DFT results

Ba4Li3CsAs3 [P3m1, trigonal] by r2SCAN+rVV10 -> formation enthalpy -0.95 eV atom⁻¹
AgZn2AlS4 [I-42m], (101) surface by r²SCAN -> E_surf 0.57 J m⁻²